* one Zn atom adsorbed on clean p(2×2)-reconstructed Ge(100) with asymmetric dimers: rev-vdW-DF2 (remark: the same calculation in r2SCAN+rVV10 missed its lab check on metal adatoms) adsorption energy from the free atom (negative if bound) -0.857 eV
* O_1 on clean ZrN(100): rev-vdW-DF2 (remark: not checked against measurements; the program warned about an electronic state) adsorption energy from the free atom (negative if bound) -6.410 eV
* a single Pd adatom on bare monoclinic ZrO2(-111): HSE06+D3(BJ)//r2SCAN+rVV10 (remark: the same calculation in r2SCAN+rVV10 missed its lab check on metal adatoms) adsorption energy from the free atom (negative if bound) -1.916 eV
* C_1 on clean NiAl(110): RPBE (remark: not checked against measurements) adsorption energy from the free atom (negative if bound) -6.169 eV
* Y_1 on clean AlN(10-10): HSE06+D3(BJ)//r2SCAN+rVV10 (remark: the same calculation in r2SCAN+rVV10 missed its lab check on metal adatoms) adsorption energy from the free atom (negative if bound) -4.401 eV
* a single W adatom on Ru(0001) with Ge in a quarter of its top layer: RPBE (remark: the same calculation in r2SCAN+rVV10 missed its lab check on metal adatoms; the added element's arrangement is assumed) adsorption energy from the free atom (negative if bound) -5.759 eV
* aluminum adatom on rhodium (110): RPBE (remark: the same calculation in r2SCAN+rVV10 missed its lab check on metal adatoms) adsorption energy from the free atom (negative if bound) -4.704 eV
* single W adatom on Al(111) with 0.25 ML Ti substituted into the top layer: r2SCAN+rVV10 (remark: this method missed its lab check on metal adatoms; the added element's arrangement is assumed) adsorption energy from the free atom (negative if bound) -3.811 eV
* a single W adatom on monolayer 1T-HfSe2: rev-vdW-DF2 (remark: the same calculation in r2SCAN+rVV10 missed its lab check on metal adatoms) adsorption energy from the free atom (negative if bound) -4.830 eV
* Ru_1 on monolayer MoTe2: HSE06+D3(BJ)//r2SCAN+rVV10 (remark: the same calculation in r2SCAN+rVV10 missed its lab check on metal adatoms; the adatom is metastable, as it's lower once it enters or rearranges the surface) adsorption energy from the free atom (negative if bound) -2.664 eV
* single cobalt adatom on copper (110) subjected to 3% in-plane biaxial compression: DFT (PBEsol) (remark: the same calculation in r2SCAN+rVV10 missed its lab check on metal adatoms) adsorption energy from the free atom (negative if bound) -4.136 eV
* single-atom Pt on monolayer h-BN: HSE06+D3(BJ)//r2SCAN+rVV10 (remark: the same calculation in r2SCAN+rVV10 missed its lab check on metal adatoms) adsorption energy from the free atom (negative if bound) -1.492 eV
* lone Cu adatom on biaxially stretched single-layer WS2 (1.5% tensile strain): r2SCAN+rVV10 (remark: this method missed its lab check on metal adatoms) adsorption energy from the free atom (negative if bound) -1.481 eV
* a single Re adatom on Si(111), with one Cl on each top Si atom: HSE06+D3(BJ)//r2SCAN+rVV10 (remark: the same calculation in r2SCAN+rVV10 missed its lab check on metal adatoms; the program warned about an electronic state) adsorption energy from the free atom (negative if bound) -3.446 eV
* a single O adatom on Pt(100): RPBE (remark: not checked against measurements) adsorption energy from the free atom (negative if bound) -3.927 eV
* Bi_1 on monolayer MoSe2: r2SCAN+rVV10 (remark: this method missed its lab check on metal adatoms) adsorption energy from the free atom (negative if bound) -0.331 eV
* a single Al adatom on Re(0001): r2SCAN+rVV10 (remark: this method missed its lab check on metal adatoms) adsorption energy from the free atom (negative if bound) -4.270 eV
* Pd_1 on clean TaC(100): r2SCAN+rVV10 (remark: this method missed its lab check on metal adatoms) adsorption energy from the free atom (negative if bound) -3.649 eV
* a single Ni adatom on Au(111) under 1.5% of biaxial tension: RPBE (remark: the same calculation in r2SCAN+rVV10 missed its lab check on metal adatoms) adsorption energy from the free atom (negative if bound) -2.587 eV
* single adsorbed ruthenium atom on (111)-oriented nickel strained 1.5% in biaxial tension: RPBE (remark: the same calculation in r2SCAN+rVV10 missed its lab check on metal adatoms) adsorption energy from the free atom (negative if bound) -4.008 eV
* a single Mo adatom on Ag(111) under 3% of biaxial tension: RPBE (remark: the same calculation in r2SCAN+rVV10 missed its lab check on metal adatoms) adsorption energy from the free atom (negative if bound) -1.444 eV